Calculated properties

When the reaction La(NMe2)* + Cl* + HNMe2(g) → La(NMe2)2* + HCl(g) at a top La atom (originally bonded to 8 Cl) on LaCl3(10-10) (1.96 nm² cell) is calculated with ωB97M-V//r²SCAN+rVV10 (remark: not checked against measurements), the ligand-uptake reaction energy is 1.55 eV.

We ran rev-vdW-DF2 on the reaction Ir(EtCp)(cod)* + O* → Ir(EtCp)* + cyclo[CH(O)CH2CH2CHCHCH2CH2CH]* on Ir(211) (cod: 1,5-cyclooctadiene) (remark: this method missed its lab check; an adsorbate's ring lies on the surface, and has nearly left its metal; the barrier may be far too high, as the path may not begin at the reactant's lowest pose; only an estimate, as no saddle converged) and found that its activation energy Ea (reference: reactants adsorbed separately) is 2.76 eV.

When the Y_{Hf}–N_{O} center in hafnium oxide HfO2 (Pca2_1) (defect charge 0, O site with CN = 3, C1 point symmetry) is calculated with HSE06 at r²SCAN's lattice, the nitrogen–oxygen bond distance in the defect center is 1.511 Å.

When the Sc_{Zr}–La_{Zr} center in baddeleyite (ZrO2) (charge -1, spin 1/2, about C1 symmetry, nucleus: O with 1 O at 2.12 Å, 3 Zr at 2.18 to 2.21 Å and 1 Sc at 2.66 Å, 2.12 Å from the atom with the most spin) is calculated with DD-PBE0 on HSE06 geometries (remark: this charge is never the stable one), the Fermi contact hyperfine coupling a_iso of ¹⁷O is -72.5 MHz, the ¹⁷O dipolar hyperfine coupling T (A∥ = a_iso + 2T) is -75.8 MHz, the ¹⁷O quadrupole coupling constant is -6.98 MHz and the N↑ − N↓ in the atom's Voronoi cell is 0.467 electrons.

We ran PBE0-D3(BJ)/SMD//B3LYP-D4 on the oxidative attack of H2O2 on the Si–Si bond of Si(OH)3–SiH2SiH3 (a cluster representing silicon) in water (with 3 extra water molecules treated explicitly, 1 mol L⁻¹ etchant, oxidation via a multistep mechanism) (remark: this method missed its lab check) and found that its effective activation Gibbs energy at 25 °C (maximum rise above the lowest preceding minimum, reactants included) is 87.5 kJ/mol and its log10 of the per-bond transition state theory rate in s⁻¹ at 25 °C in 1 M etchant is -2.5.

We ran r²SCAN+rVV10 on an amorphous Si2N2O surface carrying 1.7 NH2, 3.4 OH and 3.4 NH per nm², with 3.4 HF per nm² adsorbed (periodic surface cell, 1.18 nm² in area) (remark: a rebuilt layer, which a real surface needn't reach; one patch of a glass that a learned potential made; the starting surface has a lower form) and found that its average Bader charge before modification on lifted surface Si bonded to 1 added F is 3.25 e and its average Bader charge after modification on lifted surface Si bonded to 1 added F is 3.30 e.

When an F atom (bonded to Ge of the surface; F-surface Ge 1.79 Å) of reacted XeF2 (split into Xe (with no bond to the surface) and 2 × F (on Ge)) on germanium (100) surface in the 2×1 reconstruction with one hydrogen atom bonded to each dimer atom (areal coverage of 0.78 per square nanometer) is calculated with r²SCAN on r²SCAN+rVV10 geometries (remark: other products may be lower), the Bader effective charge of fluorine in the ground state is -0.75 e, the Bader charge on F in the core-hole state, including the charge of the hole is -0.02 e and the change in adsorbate Bader electron population from the ground state to the core-hole state (overestimates electron transfer) is 0.24.

When thermal ALD of Pt on Pt(111) from PtF6, then CH3CH2I, then H2 (doses: 10 Pa for 2 s then 100 Pa for 10 s then 100 Pa for 10 s, with 5 s purges) is calculated with a mean-field microkinetic model on optB88-vdW//rev-vdW-DF2 (worse than guessing on published processes) (remark: this model missed its lab check; no growth of Pt; that may be false, as this functional puts deposition too far uphill), the net Pt growth per cycle at 200 °C is 0.00 atoms/nm² and the net Pt growth per cycle at 300 °C is -0.028 atoms/nm².

When the ligand transfer F* + Ga(CH3)3 → CH3* + GaF(CH3)2, which hands CH3 to a top Si atom (originally bonded to 3 O and 1 F) on amorphous SiO2 with 4.1 F per nm² (1.45 nm² cell) is calculated with ωB97M-V//r²SCAN+rVV10 with a CCSD(T) cluster correction (remark: not checked against measurements; one patch of a glass that a learned potential made; the surface is metastable, as it has a lower form), the binding energy of the reactant on the surface before reaction (negative if bound) is -0.61 eV, the E_rxn, isolated reactants to isolated products is 0.16 eV, the reaction energy from the separated reactants to the adsorbed products, before desorption is -0.40 eV and the product desorption energy is 0.56 eV.

We ran DFT (r2SCAN) on a-In-Ga-Zn-O (In:Ga:Zn = 3:1:2) containing an O_i defect (charge -2, as an oxide ion, with O bonded to Ga at 1.79 Å, Zn at 2.00 Å, In at 2.13 Å) (remark: a learned potential made the glass) and found that its highest local vibrational mode frequency of the defect (harmonic, frozen host) is 701 cm-1 and its Bader charge of that O is -1.30 e.

When Ti_{La} in hexagonal La2O3 (P-3m1) (spin magnetic moments of 0 and 1 μB in charge states +1 and 0, respectively) is calculated with DFT (r2SCAN) (remark: the host also self-traps holes; such barriers missed their lab check, and real ones can be far lower), the classical hole-capture energy barrier from the crossing of the configuration-coordinate curves, initial charge 0 is 1.26 eV.

When one impact of a neutral 50 eV Ar atom on (100)-oriented Si slab with a 2×1 reconstruction and every dimer atom singly terminated by H (incident at 55° from the normal, on a line that passes 1.07 Å from H 1.4 Å above the top and 1.85 Å from Si at the top, slab at 0 K) is calculated with PBEsol on r²SCAN geometries (remark: not checked against measurements; a longer run might end differently; one trajectory, not a mean), the ΔE from the pre-impact slab and free projectile to the relaxed slab and everything that left it, at rest is 9.61 eV.